When amorphous SiO2 with OH (rearranged, 5.5 HCl adsorbed per nm²) (A = 1.45 nm² per surface cell) is calculated with r2SCAN+rVV10 (remark: a rebuilt layer, which a real surface needn't reach; one patch of a glass that a learned potential made), the mean net atomic charge (Bader) before modification, surface O that gains 2 added H neighbours is -1.56 e and the q_O from Bader analysis, averaged over surface O with 2 bonded added H, after modification is -1.24 e. We ran r2SCAN+rVV10 on pristine rutile TiO2(110) after substitution of 2 F for each of 2.6 O/nm² (A = 1.15 nm² per surface cell) (remark: sensitive to the slab's thickness) and found that its mean net atomic charge (Bader) before modification, surface Ti that gains 1 added F neighbours is 2.33 e, its q_Ti from Bader analysis, averaged over surface Ti with 1 bonded added F, after modification is 2.38 e, its ⟨d(Ti–O)⟩ of the intact back bonds before modification for surface Ti bonded to 1 of the added F atoms is 1.968 angstrom and its mean bond distance from surface Ti carrying 1 added F to its back-bonded O neighbors, intact bonds, after modification is 1.982 angstrom. When GaN(0001), with OH on three in four of the top Ga atoms and H2O on the rest, after replacing 8.6 OH per nm² by Cl (1.05 nm² cell) is calculated with r2SCAN+rVV10 (remark: a rebuilt layer, which a real surface needn't reach; the polar slab has an unscreened field; the starting surface has a lower form), the Bader charge before modification (mean), lifted surface Ga bonded to 2 added Cl is 1.74 e and the post-modification mean Bader charge, lifted surface Ga bonded to 2 added Cl is 1.83 e. We ran r2SCAN+rVV10 on copper (110) surface, bare before adsorption, with 11.2 × 10¹⁴ N atoms/cm² adsorbed (A = 0.72 nm² per surface cell) (remark: a rebuilt layer, which a real surface needn't reach) and found that its mean net atomic charge (Bader) before modification, surface Cu that gains 2 added N neighbours is 0.00 e, its q_Cu from Bader analysis, averaged over surface Cu with 2 bonded added N, after modification is 0.50 e, its initial mean bond distance to back-bonded Cu neighbors, intact bonds, for surface Cu that takes up 2 added N is 2.498 angstrom and its d_bb(Cu–Cu), mean over intact back bonds, after modification, surface Cu bonded to 2 added N is 2.642 angstrom. When initially bare a-HfO2 with 5.0 HF adsorbed per nm² (A = 1.20 nm² per surface cell) is calculated with r2SCAN+rVV10 (remark: a rebuilt layer, which a real surface needn't reach; one patch of a glass that a learned potential made), the Bader charge before modification (mean), lifted surface O bonded to 2 added H is -1.32 e, the post-modification mean Bader charge, lifted surface O bonded to 2 added H is -1.26 e, the mean bond length before surface treatment for the retained back bonds to hafnium of a lifted surface oxygen atom binding 2 added H is 1.967 angstrom and the mean intact O–Hf back-bond length after modification for a raised surface O atom bound to 2 added H is 2.223 angstrom. We ran r2SCAN+rVV10 on the silicon (111) surface, fully hydrogen-terminated with one H per top Si atom, after adsorbing 1.7 HCl per nm² (A = 1.15 nm² per surface cell) (remark: a rebuilt layer, which a real surface needn't reach) and found that its Bader charge before modification (mean), lifted surface Si bonded to 1 added H is -0.01 e, its post-modification mean Bader charge, lifted surface Si bonded to 1 added H is 1.44 e, its mean length before the modification step of the back bonds to silicon that remain intact, at a lifted surface silicon atom bonded to 1 of the added hydrogen atoms is 2.346 angstrom and its mean length after the modification step of the back bonds to silicon that remain intact, at a lifted surface silicon atom bonded to 1 of the added hydrogen atoms is 2.365 angstrom. We ran r2SCAN+rVV10 on the wurtzite-structure ZnO (10-10) facet taken from the bare state to a surface loading of 17.9 H atoms per nm² (A = 1.34 nm² per surface cell) (remark: a rebuilt layer, which a real surface needn't reach) and found that its Bader charge before modification (mean), lifted surface O bonded to 1 added H is -1.27 e, its post-modification mean Bader charge, lifted surface O bonded to 1 added H is -1.24 e, its mean bond length before surface treatment for the retained back bonds to zinc of a lifted surface oxygen atom binding 1 added H is 1.912 angstrom and its mean intact O–Zn back-bond length after modification for a raised surface O atom bound to 1 added H is 1.949 angstrom. We ran r2SCAN+rVV10 on aluminum (110) surface, bare before adsorption, with 4.4 × 10¹⁴ I atoms/cm² adsorbed (A = 0.90 nm² per surface cell) and found that its mean net atomic charge (Bader) before modification, surface Al that gains 1 added I neighbours is -0.07 e, its q_Al from Bader analysis, averaged over surface Al with 1 bonded added I, after modification is 0.27 e, its initial mean bond distance to back-bonded Al neighbors, intact bonds, for surface Al that takes up 1 added I is 2.789 angstrom and its d_bb(Al–Al), mean over intact back bonds, after modification, surface Al bonded to 1 added I is 2.794 angstrom. When a rearranged form of bare β-Ga2O3(010), after adsorbing 10.2 HBr per nm² (1.37 nm² cell) is calculated with r2SCAN+rVV10 (remark: a rebuilt layer, which a real surface needn't reach), the mean net atomic charge (Bader) before modification, surface O that gains 1 added H neighbours is -1.28 e, the q_O from Bader analysis, averaged over surface O with 1 bonded added H, after modification is -1.29 e, the ⟨d(O–Ga)⟩ of the intact back bonds before modification for surface O bonded to 1 of the added H atoms is 1.909 angstrom and the mean bond distance from surface O carrying 1 added H to its back-bonded Ga neighbors, intact bonds, after modification is 1.913 angstrom. We ran r2SCAN+rVV10 on Si0.5Ge0.5(100)-(2×1), with one H on each dimer atom, after adsorbing 0.8 O per nm² (1.23 nm² cell) (remark: a rebuilt layer, which a real surface needn't reach; one random arrangement of the alloy) and found that its mean net atomic charge (Bader) before modification, surface Si that gains 1 added O neighbours is 0.51 e, its q_Si from Bader analysis, averaged over surface Si with 1 bonded added O, after modification is 1.42 e, its bond distance before modification, averaged over the intact back bonds to the Ge and Si neighbors of surface Si that goes on to bind 1 added O is 2.401 angstrom and its modified-surface average length of uncleaved back bonds to germanium and silicon, for surface silicon bound to 1 of the introduced oxygen atoms is 2.389 angstrom. When initially bare NiSi(010), in the setting Pnma, whose b is the shortest axis, after adsorbing 10.6 Cl per nm² (1.13 nm² cell) is calculated with r2SCAN+rVV10 (remark: a rebuilt layer, which a real surface needn't reach; the starting surface has a lower form), the mean net atomic charge (Bader) before modification, surface Ni that gains 1 added Cl neighbours is -0.41 e, the q_Ni from Bader analysis, averaged over surface Ni with 1 bonded added Cl, after modification is -0.28 e, the ⟨d(Ni–Si)⟩ of the intact back bonds before modification for surface Ni bonded to 1 of the added Cl atoms is 2.267 angstrom and the mean bond distance from surface Ni carrying 1 added Cl to its back-bonded Si neighbors, intact bonds, after modification is 2.201 angstrom. When ruthenium (0001) surface, bare before adsorption, with 23.8 × 10¹⁴ F atoms/cm² adsorbed (A = 0.76 nm² per surface cell) is calculated with r2SCAN+rVV10 (remark: a rebuilt layer, which a real surface needn't reach), the mean net atomic charge (Bader) before modification, surface Ru that gains 1 added F neighbours is -0.04 e, the q_Ru from Bader analysis, averaged over surface Ru with 1 bonded added F, after modification is 0.39 e, the initial mean bond distance to back-bonded Ru neighbors, intact bonds, for surface Ru that takes up 1 added F is 2.657 angstrom and the d_bb(Ru–Ru), mean over intact back bonds, after modification, surface Ru bonded to 1 added F is 2.636 angstrom. We ran r2SCAN+rVV10 on rearranged hydroxylated h-La2O3(0001) (OH-terminated) + 6.7 adsorbed HCl/nm² (A = 1.20 nm² per surface cell) (remark: a rebuilt layer, which a real surface needn't reach) and found that its mean net atomic charge (Bader) before modification, surface O that gains 1 added H neighbours is -1.37 e, its q_O from Bader analysis, averaged over surface O with 1 bonded added H, after modification is -1.35 e, its ⟨d(O–La)⟩ of the intact back bonds before modification for surface O bonded to 1 of the added H atoms is 2.452 angstrom and its mean bond distance from surface O carrying 1 added H to its back-bonded La neighbors, intact bonds, after modification is 2.579 angstrom. We ran r2SCAN+rVV10 on fluorinated α-Al2O3(0001), with 15.3 bridging F per nm², after replacing 1.5 O per nm² by 2 F each (A = 1.37 nm² per surface cell) (remark: a rebuilt layer, which a real surface needn't reach) and found that its Bader charge before modification (mean), lifted surface Al bonded to 2 added F is 2.62 e, its post-modification mean Bader charge, lifted surface Al bonded to 2 added F is 2.63 e, its mean length of the intact back bonds to F before the modification (lifted surface Al bonded to 2 F of the added atoms) is 1.845 Å and its mean length of the intact back bonds to F after the modification (lifted surface Al bonded to 2 F of the added atoms) is 1.881 Å. When hydroxylated rutile SnO2(110), with 4.7 terminal OH and 4.7 bridging OH per nm², after replacing 0.8 OH per nm² by Cl (A = 1.29 nm² per surface cell) is calculated with r2SCAN+rVV10 (remark: sensitive to the slab's thickness), the mean net atomic charge (Bader) before modification, surface Sn that gains 1 added Cl neighbours is 2.60 e, the q_Sn from Bader analysis, averaged over surface Sn with 1 bonded added Cl, after modification is 2.54 e, the ⟨d(Sn–O)⟩ of the intact back bonds before modification for surface Sn bonded to 1 of the added Cl atoms is 2.078 angstrom and the mean bond distance from surface Sn carrying 1 added Cl to its back-bonded O neighbors, intact bonds, after modification is 2.071 angstrom. We ran r2SCAN+rVV10 on HCl-adsorbed MgO(100) (surface density 5.7 HCl nm⁻², no preadsorbed species) (A = 1.41 nm² per surface cell) (remark: a rebuilt layer, which a real surface needn't reach) and found that its mean net atomic charge (Bader) before modification, surface O that gains 1 added H neighbours is -1.74 e, its q_O from Bader analysis, averaged over surface O with 1 bonded added H, after modification is -1.52 e, its ⟨d(O–Mg)⟩ of the intact back bonds before modification for surface O bonded to 1 of the added H atoms is 2.104 angstrom and its mean bond distance from surface O carrying 1 added H to its back-bonded Mg neighbors, intact bonds, after modification is 2.140 angstrom. When monolayer MoS2, after adsorbing 8.6 O per nm² (1.40 nm² cell) is calculated with r2SCAN+rVV10 (remark: a rebuilt layer, which a real surface needn't reach), the mean net atomic charge (Bader) before modification, surface Mo that gains 1 added O neighbours is 1.33 e, the q_Mo from Bader analysis, averaged over surface Mo with 1 bonded added O, after modification is 1.55 e, the ⟨d(Mo–S)⟩ of the intact back bonds before modification for surface Mo bonded to 1 of the added O atoms is 2.403 angstrom and the mean bond distance from surface Mo carrying 1 added O to its back-bonded S neighbors, intact bonds, after modification is 2.403 angstrom. When hydroxylated bixbyite In2O3(111), with 3.4 bridging OH per nm², after replacing 0.6 OH per nm² by Br (A = 1.78 nm² per surface cell) is calculated with r2SCAN+rVV10, the mean net atomic charge (Bader) before modification, surface In that gains 1 added Br neighbours is 1.97 e, the q_In from Bader analysis, averaged over surface In with 1 bonded added Br, after modification is 1.91 e, the ⟨d(In–O)⟩ of the intact back bonds before modification for surface In bonded to 1 of the added Br atoms is 2.204 angstrom and the mean bond distance from surface In carrying 1 added Br to its back-bonded O neighbors, intact bonds, after modification is 2.187 angstrom. We ran r2SCAN+rVV10 on I adsorbed on clean RuAl(110), coverage 12.0 nm⁻² (A = 1.00 nm² per surface cell) (remark: a rebuilt layer, which a real surface needn't reach; r2SCAN+rVV10's magnetism here may be an artefact) and found that its Bader charge before modification (mean), lifted surface Ru bonded to 5 added I is -1.83 e and its post-modification mean Bader charge, lifted surface Ru bonded to 5 added I is -0.22 e. We ran r2SCAN+rVV10 on initially bare NiAl(110), after adsorbing 1.1 S per nm² (0.92 nm² cell) and found that its mean net atomic charge (Bader) before modification, surface Al that gains 1 added S neighbours is 1.51 e, its q_Al from Bader analysis, averaged over surface Al with 1 bonded added S, after modification is 1.75 e, its ⟨d(Al–Ni)⟩ of the intact back bonds before modification for surface Al bonded to 1 of the added S atoms is 2.508 angstrom and its mean bond distance from surface Al carrying 1 added S to its back-bonded Ni neighbors, intact bonds, after modification is 2.535 angstrom. When HF-adsorbed InP(110) (surface density 4.1 HF nm⁻², no preadsorbed species) (A = 1.47 nm² per surface cell) is calculated with r2SCAN+rVV10 (remark: a rebuilt layer, which a real surface needn't reach), the mean net atomic charge (Bader) before modification, surface P that gains 1 added H neighbours is -0.83 e, the q_P from Bader analysis, averaged over surface P with 1 bonded added H, after modification is -0.08 e, the ⟨d(P–In)⟩ of the intact back bonds before modification for surface P bonded to 1 of the added H atoms is 2.524 angstrom and the mean bond distance from surface P carrying 1 added H to its back-bonded In neighbors, intact bonds, after modification is 2.569 angstrom. We ran r2SCAN+rVV10 on AlN(10-10), with one OH on each top Al and one H on each top N, after adsorbing 4.3 HF per nm² (A = 0.93 nm² per surface cell) (remark: a rebuilt layer, which a real surface needn't reach; the starting surface has a lower form) and found that its mean net atomic charge (Bader) before modification, surface Al that gains 1 added F neighbours is 2.52 e, its q_Al from Bader analysis, averaged over surface Al with 1 bonded added F, after modification is 2.54 e, its ⟨d(Al–N)⟩ of the intact back bonds before modification for surface Al bonded to 1 of the added F atoms is 1.892 angstrom and its mean bond distance from surface Al carrying 1 added F to its back-bonded N neighbors, intact bonds, after modification is 1.908 angstrom. We ran r2SCAN+rVV10 on initially bare TiN(100), after adsorbing 22.4 O per nm² (0.71 nm² cell) (remark: a rebuilt layer, which a real surface needn't reach; the slab may be too thin) and found that its Bader charge before modification (mean), lifted surface Ti bonded to 4 added O is 1.84 e and its post-modification mean Bader charge, lifted surface Ti bonded to 4 added O is 2.22 e. When iridium (111) surface, bare before adsorption, with 5.2 × 10¹⁴ N atoms/cm² adsorbed (A = 0.76 nm² per surface cell) is calculated with r2SCAN+rVV10, the mean net atomic charge (Bader) before modification, surface Ir that gains 1 added N neighbours is -0.07 e, the q_Ir from Bader analysis, averaged over surface Ir with 1 bonded added N, after modification is 0.22 e, the initial mean bond distance to back-bonded Ir neighbors, intact bonds, for surface Ir that takes up 1 added N is 2.699 angstrom and the d_bb(Ir–Ir), mean over intact back bonds, after modification, surface Ir bonded to 1 added N is 2.724 angstrom.